First-principles data

1. Cr5 Mg1 Te8 (F-43m): PBEsol+DMFT largest local d moment surviving at long times in the paramagnet 4.491 Bohr magnetons, largest instantaneous d-shell magnetic moment 4.558 Bohr magnetons